Calculated properties

r²SCAN+rVV10 run on O vacancy near the a-Al2O3/monolayer-MoS2 interface, 6.2 Å into the amorphous Al2O3 from interface 1, total charge 0, reaction: the O vacancy + H2 → 2 H on its cations (remark: one path at one site in one model; may include a change elsewhere in the stack; the H2 is bound to the site; more than one step, with one saddle converged; not checked against measurements) finished: reverse barrier = 2.90 eV
r²SCAN run on La at the Cu(111)/β-Si3N4(0001) coincidence interface, 1 solute per 0.50 nm², 9:1 surface unit cell match, twist angle 0°, Si3N4 strain -0.3% and -0.3% (remark: not checked against measurements; an idealized interface, with no sites tried inside the Si3N4; the conductor would break within itself first; the fracture surfaces are metastable) finished: ΔE_seg^s, bulk Cu substitutional site → Cu fracture surface (negative if segregation is favored) = -4.49 eV
G0W0@ωB97X-D3(BJ)//ωB97X-D3(BJ) run on gaseous GaMe2(SiMe3), name: dimethyl(trimethylsilyl)gallium finished: binding energy of occupied level 1 counted down from the HOMO, degenerate levels counted once = 8.5 eV
PBE0-D3(BJ)//ωB97X-D3(BJ) run on gas-phase ion-pair formation e⁻ + Te(NH2)(OtBu) → Te(OtBu)⁺ + NH2⁻ + e⁻ (remark: not checked against measurements) finished: thermochemical onset at 0 K = 9.69 eV
PBE0-D3(BJ)//ωB97X-D3(BJ) run on the gas-phase dissociative electron attachment e⁻ + TiEt4 → TiEt3 + C2H5⁻ (remark: not checked against measurements) finished: thermochemical onset at 0 K = 2.85 eV
LAK with a full core hole on r²SCAN geometries run on amorphous oxide of In and Zn in the atomic ratio 1:1, O atom (neighbours In at 2.01 Å (which has 4 O), In at 2.07 Å (6 O), In at 2.10 Å (6 O)), melt-quench model no. 7, without defects, 1 eV smearing, energy calibration from the experimental ZnO peak position (remark: not checked against measurements; a learned potential made the glass) finished: O K-edge XAS peak cross-section (1st of 4 peaks) = 0.88 Mb, peak absorption cross section at the oxygen K edge (2nd peak out of 4) = 0.65 Mb, O K-edge NEXAFS cross section at the 3rd of 4 maxima = 0.69 Mb, absolute height of the 4th of 4 oxygen K-edge XAS peaks = 0.36 Mb
HSE06 run on baddeleyite (zirconium oxide), lanthanum–lanthanum defect pair (La_Zr–La_Zr), charge -1, spin 1/2, about C1 symmetry, nucleus: La with 7 O at 2.21 to 2.54 Å, part of the defect, 2.54 Å from the atom with the most spin (remark: this charge is never the stable one; the isotropic part lacks core polarization) finished: smallest-magnitude principal value of the ¹³⁹La hyperfine tensor = 6.63 MHz, intermediate-magnitude principal value of the ¹³⁹La hyperfine tensor = 7.24 MHz, largest-magnitude principal value of the ¹³⁹La hyperfine tensor = 48.8 MHz
r²SCAN run on Ga2O3 in the amorphous state, Ga atom (bonded to 5 O; 2.75 Å from the defect) at interstitial H (charge +1; as a hydroxyl; nearest metals Ga at 2.3 Å, Ga at 2.6 Å, Ga at 2.7 Å, Ga at 2.7 Å and Ga at 2.9 Å) (remark: not checked against measurements; a learned potential made the glass; without the cell's charged background, about 0.2 eV higher per unit of positive charge; with the core hole its sign may differ) finished: initial-state Ga 1s core-level shift (CLS) from the mean Ga binding energy in the defect-free film = -0.15 eV, initial-state contribution to the Ga 1s binding energy shift, referenced to the same atom with no defect present = 0.12 eV
r²SCAN on r²SCAN+rVV10 geometries run on clean Ir(111) surface, surface Ir atom (bonded to 9 Ir, and to C of the adsorbate; 0.1 Å above the adsorbate-free surface's top heavy atom) beside the adsorbed product of the step NMe2* → MeN=CH2* + H* (earlier: NMe2 is adsorbed alone), coverage 0.98 × 10¹⁴ cm⁻² (remark: the product may have lower forms) finished: ground-state partial charge on Ir from Bader analysis = 0.06 e, net Bader charge of the core-ionized iridium atom, core-hole charge included = -0.11 e
transition-state theory on rev-vdW-DF2//r²SCAN+rVV10 run on otherwise unpassivated InN(10-10) surface, reaction CH3* + H* → CH4(g) (recombinative desorption) at two top atoms that face each other across a trough (In-CH3 and N-H), 1.61 nm² slab cell (remark: r2SCAN+rVV10 missed its lab check on barriers) finished: log10(k/s⁻¹) at 400 °C = 2.1, log10(k/s⁻¹) at 550 °C = 4.1, log10(k/s⁻¹) at 700 °C = 5.5
r²SCAN+rVV10 run on a shorted capacitor of polar (Pca21) Hf0.5Zr0.5O2 (111) between Pt(111) electrodes, 6 cation planes thick, ordered alloy, fcc Pt strained to fit the film, abrupt single-domain model, polarization counted from cubic fluorite, with Y in place of all the outermost cations and 1/2 O removed for each outermost cation at its top interface, polarized toward the top interface, planes counted from the interface that the polarization points away from (remark: not checked against measurements; an electrode reconstructed) finished: cation–anion polar displacement along the film normal in cation plane 1 = 0.14 Å, cation–anion polar displacement along the film normal in cation plane 2 = 0.18 Å, cation–anion polar displacement along the film normal in cation plane 3 = 0.18 Å, cation–anion polar displacement along the film normal in cation plane 4 = 0.17 Å, cation–anion polar displacement along the film normal in cation plane 5 = 0.19 Å
rev-vdW-DF2 run on Ni(CH3CH(CH2)CH3)(tmeda)Cl adsorbed on Al-terminated NiAl(100), tmeda: tetramethylethylenediamine (remark: some starts fell apart, so it may be short-lived) finished: minimum adsorbate–surface Ni–Al distance = 2.54 Å, minimum adsorbate–surface Cl–Al distance = 2.44 Å, r(Ni–C) within the adsorbate = 2.08 Å, longest intra-adsorbate C-C bond length = 1.57 Å, length of the longest C-N bond within the adsorbed species = 1.49 Å, r(Ni–N) within the adsorbate = 2.27 Å
LAK ΔSCF on r²SCAN geometries run on amorphous phase of In-Ga-Zn-O with 1:3:2 cation stoichiometry, O atom (neighbours Ga at 1.86 Å (which has 4 O), Zn at 2.03 Å (4 O), Zn at 2.11 Å (4 O), In at 2.27 Å (6 O)), no defects, quench #8 (remark: not checked against measurements; a learned potential made the glass) finished: core-electron binding energy shift ΔCEBE of O 1s from the O mean in the defect-free film = 0.15 eV
r²SCAN-D4//ωB97X-D3(BJ) run on the gas-phase dissociative ionization e⁻ + VH(OEt)3 → VH(OEt)2⁺ + OEt + 2 e⁻ (remark: not checked against measurements; a structure keeps a stray imaginary mode) finished: thermochemical onset at 0 K = 10.47 eV
harmonic transition-state theory on RPBE//rev-vdW-DF2 run on Rh(C2H4)2* → Rh(C2H4)* + C2H4* over RhAl(110) terminated by Al and Rh, AlCl precoverage 5.9 nm⁻², simulation cell of 1.01 nm² in the surface plane (remark: the barrier may be too high, as the path starts above the reactants' lowest state; the layer rearranges into a higher form than its reference, and a lower one may exist; the barrier may be too low, as DFT didn't follow the whole path) finished: lg(k_fwd/s⁻¹) at 200 °C = -11.6, lg(k_fwd/s⁻¹) at 300 °C = -7.2, lg(k_fwd/s⁻¹) at 400 °C = -4.2
HSE06 ΔSCF on r²SCAN geometries run on amorphous oxide of In and Ga in the atomic ratio 1:5, Ga atom (neighbours O at 1.81, 1.83, 1.88 and 2.07 Å; nearest metal Ga at 2.84 Å; 2.88 Å from the defect) at an O vacancy (charge +2; the missing O was bonded to 1 In and 2 Ga; nearest metals In at 2.3 Å, Ga at 2.5 Å, Ga at 2.9 Å, Ga at 3.1 Å and Ga at 3.3 Å) (remark: not checked against measurements; a learned potential made the glass; includes a lasting rearrangement of the glass; without the cell's charged background, about 0.2 eV higher per unit of positive charge) finished: core-electron binding energy shift ΔCEBE of Ga 2p from the Ga mean in the defect-free film = 0.93 eV